First-principles data

HgZn2Sb3 (P21/c) by r2SCAN's bands fitted to HSE06's (with spin-orbit coupling) => E_g used (HSE06+SOC) 0.55 eV